InGa6As3Sb4 [#44], neutral Sb vacancy (V_Sb) (site 4 of 4), supercell size: 28 atoms, reference: pure elements by HSE06 (remark: doubtful: it includes the strain energy of another functional's geometry) → defect formation energy 3.17 eV